r2SCAN with HSE06 band edges run on FeSi-type RuSi [P213, #198], Pd(i) (remark: an unsure finite-size correction; a lower state may be missing; spin-orbit coupling matters here, and is left out; less sure for a partly filled d or f shell; this method missed its lab check) finished: charge-state transition level (0/-1) referenced to the VBM = 0.48 eV, charge-state transition level (0/-1) under the CBM = 0.26 eV
ωB97M-V//ωB97X-D3(BJ) run on the gas-phase abstraction Ir(acac)(CO)2 + O → Ir(CH3C(O)CHC(CH2)O)(CO)2 + OH, acac: acetylacetonate finished: Eckart κ(T) for the highest transition state at T = 100 °C = 5.2, Eckart κ(T) for the highest transition state at T = 200 °C = 2.8, Eckart κ(T) for the highest transition state at T = 300 °C = 2.1, Eckart κ(T) for the highest transition state at T = 400 °C = 1.7
r2SCAN+rVV10 run on HfAl2O5 in non-crystalline form, reaction Hf-O + H2 → Hf-H + H-O of one molecule with one Hf-O bond, for a single typical 2 Å bond, target Hf 7-fold coordinated by O, leaving O attached to 1 Al and 2 Hf at 103° and 121° to the bond (remark: not checked against measurements; a learned potential made the glass; the search is unsure in glasses with a metal) finished: energy of the molecular precursor state relative to the gas-phase molecule plus the empty glass = 0.76 eV
r2SCAN-D4/SMD//B3LYP-D4 run on the aqueous cleavage of the Si-Si bond of SiF3-Si(GeH3)3 (a cluster model of SiGe) by OH⁻, 3 further explicit waters, etchant at 1 mol/L, associative path (remark: this method missed its lab check) finished: Gibbs energy of activation at 25 °C taken as the largest increase from the reactants or any preceding minimum = 52.0 kJ/mol, lg(k/s⁻¹) per bond from Eyring theory at 25 °C and c(etchant) = 1 mol/L = 3.7
r2SCAN ΔSCF on r2SCAN+rVV10 geometries run on Si(100)-(2×1):F with F–Si–Si–F dimers, Hf atom (bonded to 3 N and 5 C, and to F of the surface) of intact adsorbed HfCp(NMe2)3, areal coverage of 0.85 per square nanometer (remark: not checked against measurements; partly dissociated, with a bond stretched by over 18%; at best metastable, as a reacted form is lower; less sure for a transition metal in a compound) finished: binding-energy shift of the Hf 4f7/2 photoemission line relative to the Hf site bonded to 3 N and 5 C in the gas-phase HfCp(NMe2)3 precursor = 1.50 eV, initial-state part of the Hf 4f7/2 shift (relative to Hf bonded to 3 N and 5 C in gaseous HfCp(NMe2)3) = 2.52 eV, final-state (screening) part of the Hf 4f7/2 shift (relative to Hf bonded to 3 N and 5 C in gaseous HfCp(NMe2)3) = -1.02 eV
RPBE on rescaled r2SCAN geometries run on Si2 W1 [I4/mmm, #139], V_Si–H complex, H coordinated by 1 W and 4 Si, vacancy formation energy included, H referenced to H2 gas and removed Si to elemental Si (remark: not checked against measurements; vacancy energies converge slowly with the cell's size in this crystal) finished: dissolution energy neglecting zero-point vibrations = 1.67 eV, ZPE-corrected solution energy (ZPE from r2SCAN) = 1.69 eV
rev-vdW-DF2 on r2SCAN+rVV10 geometries run on one niobium atom on an unsupported InSe monolayer with one selenium vacancy on the upper side (remark: the same calculation in r2SCAN+rVV10 missed its lab check) finished: adsorption energy at the most stable site, relative to the isolated atom (positive = bound) = 4.52 eV, lowest-energy-site energy with respect to an adatom on the pristine monolayer = -1.20 eV
HISS + transition-state theory with r2SCAN prefactors run on amorphous indium tin zinc oxide (In:Sn:Zn = 3:1:2 in atomic ratio) with interstitial hydrogen, realization no. 3 of the 145-atom cell (remark: a learned potential made the glass; the activation energy is too high, to judge by measurements on In-Ga-Zn oxides) finished: diffusion activation energy of the defect (charge state +1, 100–400 °C) = 1.15 eV, log10 of the diffusion pre-exponential factor D_0 in cm²/s, charge state +1, 100 to 400 °C = -1.5
ωB97X-D3(BJ) run on the reactant complex of the gas-phase oxygen transfer Mo(EtCp)2 + N2O → MoO(EtCp)2 + N2, triplet finished: molar entropy at 298 K and 1 bar referenced to the isolated reactants = -128.3 J/(mol K), total Hirshfeld charge of the reactant 1 fragment = -0.02 e, fragment spin population of reactant 1 = 1.99
DFT (r2SCAN) run on indium zinc oxide (amorphous, 1 In per 2 Zn), Zn atom (bonded to 5 O; 3.87 Å from the defect) at an O vacancy holding one H (charge +1; as H on metal; the missing O was bonded to 4 Zn; nearest metals Zn at 1.8 Å, Zn at 1.8 Å, Zn at 2.0 Å, Zn at 2.4 Å and Zn at 3.1 Å) (remark: not checked against measurements; a learned potential made the glass; without the cell's charged background, about 0.2 eV higher per unit of positive charge; with the core hole its sign may differ) finished: initial-state chemical shift of the Zn 1s binding energy from its mean in the defect-free film = 0.28 eV, initial-state chemical shift of the Zn 1s XPS binding energy from the same atom's defect-free value = 0.20 eV
r2SCAN on HSE06 geometries run on zinc-blende Si0.5Ge0.5 [F-43m, #216], Ag(Si), an ordered alloy, charge 0, spin 1/2, about Cs symmetry, nucleus: Si with 4 Ge at 2.38 to 2.40 Å, 4.67 Å from the atom with the most spin, mean of 2 alike (remark: not the lowest state that a search found; not HSE06's ground state; may be spin-contaminated; sensitive to the k-mesh; rough, as it's sensitive to the k-mesh; the isotropic part lacks core polarization) finished: ²⁹Si Fermi contact term = -14.9 MHz, axial spin-dipolar term b of the ²⁹Si A-tensor (A∥ = a_iso + 2b) = -3.77 MHz
r2SCAN+rVV10 run on S2 W1 [P63/mmc, #194], 2H phase, sheared along [1-100] on (0001), remaining stresses zero finished: true shear stress at a shear strain of 5.7% = 0.59 GPa, true shear stress at a shear strain of 6.1% = 0.56 GPa, true shear stress at a shear strain of 7% = 0.45 GPa
HSE06 on r2SCAN geometries run on amorphous oxide with a metal composition of In:Ga:Zn = 1:1:2, H atom (neighbours Zn at 1.61 Å (which has 3 O), Zn at 2.21 Å (4 O), In at 2.34 Å (6 O); nearest O at 2.34 and 2.52 Å) at an O vacancy with one H 4.3 Å away (charge 0; as H on metal; the missing O was bonded to 2 In and 2 Zn; the metals nearest to the vacant site are Zn at 1.9 Å, In at 2.1 Å, Zn at 2.2 Å, Zn at 2.6 Å and Zn at 3.2 Å) (remark: a learned potential made the glass; it may ionize in a larger cell; this form is never the stable one in HSE06) finished: s-orbital spin population in the atom's PAW sphere = 0.007 electrons
hybrid DFT (HSE06) run on Al1 N1, Pt(Al), charge -2, spin 1/2, about C1 symmetry, nucleus: Al with 4 N at 1.80 to 1.91 Å, 3.0 Å from the atom with the most spin (remark: the isotropic part lacks core polarization) finished: isotropic hyperfine parameter a for ²⁷Al = 18.5 MHz, axial part b of the aluminum-27 hyperfine interaction (A∥ = A_iso + 2b) = 1.63 MHz
HSE06 ΔSCF on r2SCAN+rVV10 geometries run on β-Si3N4(0001) surface with 6.0 OH and 6.0 NH groups per nm², Zr atom (in C11H24N3Zr; bonded to 3 N and 5 C, and to O of the surface) of reacted ZrCp(NMe2)3 (turned into C11H24N3Zr (with H from the slab, on O)), areal coverage of 0.67 per square nanometer (remark: its lab check passed, but had no case like this; the surface is metastable, as it has a lower form; its calibration, in a metal, may not carry over; other products may be lower; less sure for a transition metal in a compound) finished: BE(Zr 3d5/2) relative to E_vac of the surface prior to adsorption (single-line experimental calibration) = 186.02 eV
ωB97M-V/C-PCM//B3LYP-D4 run on cleavage of the SiH-Si bond beneath the dimer of the H-capped Si9 cage model of Si(100) by HF2⁻ in water, microsolvated by 3 extra waters, 1 mol/L etchant, associative route (remark: this method missed its lab check) finished: Gibbs free energy of association of the separated reactants into the reactant complex at 25 °C = 36.0 kJ/mol, Gibbs energy change at 25 °C on going from the separated reactants to transition state 1 (Si-F formation accompanied by 2 H transfers) = 72.5 kJ/mol, ΔG(separated reactants → intermediate adduct) at 25 °C = 60.7 kJ/mol, Gibbs free energy of TS2 (Si–Si cleavage and H transfer) relative to the separated reactants at 25 °C = 108.3 kJ/mol, relative Gibbs energy of the post-reaction complex (25 °C, separated reactants as zero) = -52.9 kJ/mol